{"compound": "substitutional C on the Si site near the interface of nitrided SiO2 on 4H-SiC(11-20)", "system": "2.3 Å into the 4H-SiC from interface 1, at a site bonded to 3 C + 1 N", "method": "DFT-r2SCAN", "remark": "one site in one model; one charge is only metastable; the same calculation in HSE06 missed its lab check", "transition level above valence band of 4H-SiC (+1/0) [eV]": -0.49, "transition level above valence band of 4H-SiC (0/-1) [eV]": 2.80, "transition level above valence band of 4H-SiC (0/-2) [eV]": 2.90, "transition level above valence band of 4H-SiC (-1/-2) [eV]": 3.00}